Computed values

With RPBE ΔSCF on r2SCAN+rVV10 geometries, we obtain for a C atom (bonded to H, 2 C and Ru, and to Ru of the surface; one of 2 alike) of intact adsorbed RuCp2 on pristine Ru(0001) (coverage 0.99 per nm²) (remark: its lab check passed, but had no case like this; partly dissociated, with a bond stretched by over 18%; at best metastable, as a reacted form is lower) a core-level C 1s binding energy (from the Fermi level, calibrated to one measured line) of 284.58 eV. Calculations on a C atom (in C4H10Al; bonded to 2 H, C and Al; C-C 1.53 Å, C-Al 2.01 Å) of the adsorbed product of the step O-H* + AlEt3 → O-AlEt2* + C2H6 on hydroxylated (1̄11) face of monoclinic-phase HfO₂ bearing 2.3 terminal and 2.3 bridging OH groups per square nanometer (coverage 0.76 per nm²) with PBEsol ΔSCF on r2SCAN+rVV10 geometries (remark: its lab check passed, but had no case like this; the product may have lower forms) yield a core-level C 1s binding energy (from the vacuum level of the adsorbate-free surface, calibrated to one measured line) of 288.66 eV. With r2SCAN ΔSCF on r2SCAN+rVV10 geometries, we obtain for a C atom (bonded to 2 O and C, and to Al of the surface) of intact adsorbed acetic acid on pristine Al(111) (coverage 0.91 per nm²) (remark: its lab check passed, but had no case like this) a core-level C 1s binding energy (from the Fermi level, calibrated to one measured line) of 286.53 eV. Calculations on a C atom (bonded to 3 H and C; one of 2 alike) of intact adsorbed acetone on p(2×2)-O/Ir(111) (0.25 ML, fcc hollow) (coverage 0.98 per nm²) with PBEsol ΔSCF on r2SCAN+rVV10 geometries yield a core-level C 1s binding energy (from the Fermi level, calibrated to one measured line) of 284.68 eV. With r2SCAN ΔSCF on r2SCAN+rVV10 geometries, we obtain for a C atom (bonded to 3 H and N; one of 2 alike) of intact adsorbed HNMe2 on TiN(111) with a complete O monolayer at the would-be N positions and 1/3 ML of H bound to O (coverage 1.08 per nm²) (remark: its lab check passed, but had no case like this; an idealized termination; at best metastable, as a reacted form is lower; the hole is probably overscreened in this small cell) a core-level C 1s binding energy (from the Fermi level, calibrated to one measured line) of 287.48 eV. With HSE06 ΔSCF on r2SCAN+rVV10 geometries, we obtain for a C atom (bonded to H, 2 C and Hf; C-C 1.42 Å, C-Hf 2.50 Å; one of 4 alike) of gaseous methoxo(methyl)bis(methylcyclopentadienyl)hafnium (Hf(MeCp)2Me(OMe)) (isolated molecule) (remark: its lab check passed, but lacked some of these elements) a core-level C 1s binding energy (from the vacuum level, calibrated to one measured line) of 289.83 eV and a core-level C 1s binding-energy shift (relative to C bonded to 4 H in gaseous CH4) of -1.01 eV. Calculations on a C atom (in a molecule with no bond to the surface; bonded to 3 H and C; one of 3 alike) of intact adsorbed NEt3 on (101) surface of α-cristobalite SiO₂ with a single-silanol density of 4.9 nm⁻² (coverage 0.61 per nm²) with PBEsol ΔSCF on r2SCAN+rVV10 geometries (remark: its lab check passed, but had no case like this) yield a core-level C 1s binding energy (from the vacuum level of the adsorbate-free surface, calibrated to one measured line) of 290.36 eV. Calculations on a C atom (bonded to H and 2 C; C-C 1.38 to 1.41 Å; the lower in binding energy of 2 such) of gaseous benzotriazole (isolated molecule) with PBEsol ΔSCF on r2SCAN+rVV10 geometries yield a core-level C 1s binding energy (from the vacuum level, calibrated to one measured line) of 290.57 eV and a core-level C 1s binding-energy shift (relative to C bonded to 4 H in gaseous CH4) of -0.27 eV. Calculations on a C atom (in C2H5Al; bonded to 2 H, C and Al) of reacted AlEt3 (split into C2H5Al (on Co and Si) and 2 × C2H5 (on Si)) on adsorbate-free (111) surface of CoSi₂ with Si/Co/Si as its top three atomic layers (coverage 0.91 per nm²) with RPBE ΔSCF on r2SCAN+rVV10 geometries (remark: its lab check passed, but had no case like this; other products may be lower) yield a core-level C 1s binding energy (from the Fermi level, calibrated to one measured line) of 283.28 eV. With HSE06 ΔSCF on r2SCAN+rVV10 geometries, we obtain for a C atom (in C3H7Cl2Si; bonded to 3 H and C) of the adsorbed product of the step N-H* + Si(nPr)Cl3 → N-Si(nPr)Cl2* + HCl on β-Si₃N₄ (0001) with surface densities of 6.0 nm⁻² for NH₂ and 6.0 nm⁻² for NH (coverage 0.67 per nm²) (remark: its lab check passed, but had no case like this; the product may have lower forms) a core-level C 1s binding energy (from the vacuum level of the adsorbate-free surface, calibrated to one measured line) of 289.21 eV. Calculations on a C atom (bonded to 2 H and C) of gaseous 2,4-dimethyl-1,3-pentadiene (Hdmpd) (isolated molecule) with HSE06 ΔSCF on r2SCAN+rVV10 geometries yield a core-level C 1s binding energy (from the vacuum level, calibrated to one measured line) of 289.44 eV and a core-level C 1s binding-energy shift (relative to C bonded to 4 H in gaseous CH4) of -1.40 eV. With r2SCAN ΔSCF on r2SCAN+rVV10 geometries, we obtain for a C atom (in C6H18N3Si; bonded to 3 H and N; one of 6 alike) of reacted SiH(NMe2)3 (split into C6H18N3Si (on Si) and H (on Ni)) on bare NiSi (010) substrate (Pnma axes, b < a, c) (coverage 0.89 per nm²) (remark: its lab check passed, but had no case like this; the thin slab distorts; the surface is metastable, as it has a lower form; other products may be lower; the hole is probably overscreened in this small cell) a core-level C 1s binding energy (from the Fermi level, calibrated to one measured line) of 286.01 eV.